Calculated properties

1. Ca₂HfZrP₄ (P2/m, monoclinic): HSE06 E_f -1.41 eV atom⁻¹
2. CdHgVO₄ (Cm, monoclinic): r2SCAN+D3(BJ) (remark: doubtful: it includes the strain energy of another functional's geometry) E_f -1.57 eV atom⁻¹
3. CaGeTe₂ (P4/mmm, tetragonal): PBEsol E_f -0.82 eV atom⁻¹
4. BaMg₃Te₄ (Pm3̄m, cubic): r2SCAN E_f -1.02 eV atom⁻¹
5. HfSnTe₄ (P3m1, trigonal): SevenNet-0 (machine-learned potential) (remark: doubtful: it includes the strain energy of another functional's geometry) E_f -0.49 eV atom⁻¹
6. TaZrMn4 (F-43m): HSE06 (remark: doubtful) E_f 0.19 eV atom⁻¹
7. K₂PdS₃ (C2/m, monoclinic): HSE06 E_f -0.65 eV atom⁻¹
8. La₄Zn₃Ga (R3̄m, rhombohedral): r2SCAN E_f -0.41 eV atom⁻¹
9. Mg₂CdZnSe₃S (Amm2, orthorhombic): r2SCAN+D3(BJ)-ATM (remark: doubtful: it includes the strain energy of another functional's geometry) E_f -1.16 eV atom⁻¹
10. CoGe₂ (Pnnm, orthorhombic): r2SCAN E_f 0.07 eV atom⁻¹
11. MgMoSe4 (C2/c): rVV10 E_f -0.45 eV atom⁻¹
12. PbHgTeSe (Cm, monoclinic): r2SCAN E_f -0.30 eV atom⁻¹
13. TaNb3Ru2 (Amm2): MACE-MPA-0 (machine-learned potential) E_f -0.21 eV atom⁻¹
14. Ba₂PdPtH₈ (C2/m, monoclinic): BLYP E_f -0.51 eV atom⁻¹
15. NiAuTe (F4̄3m, cubic): WC E_f -0.03 eV atom⁻¹
16. MgInZr₈Au₂ (I4/mmm, tetragonal): r2SCAN E_f -0.31 eV atom⁻¹
17. BeAg2TiSe4 (I-4): AM05 E_f -0.53 eV atom⁻¹
18. Li₄NI (P4/nmm, tetragonal): rVV10 E_f -0.58 eV atom⁻¹
19. LaNiCuGa (R3m, rhombohedral): vdW-DF-cx E_f -0.43 eV atom⁻¹
20. BeCdHgS₃ (P3m1, trigonal): r2SCAN E_f -0.63 eV atom⁻¹
21. Ba₂AuTlO₄ (P4/mmm, tetragonal): PBEsol E_f -1.55 eV atom⁻¹
22. SnMg₃O₄ (P4̄m2, tetragonal): optB88-vdW E_f -2.41 eV atom⁻¹
23. Mg₄NbSO₄ (I4/m, tetragonal): r2SCAN E_f -2.11 eV atom⁻¹
24. LuSc₂S₄ (C2/m, monoclinic): PBEsol E_f -2.06 eV atom⁻¹